- AgNi₃Au₃In₃ (P3m1): r²SCAN density of states within about 0.2 eV of the Fermi level 0.450 states/eV per atom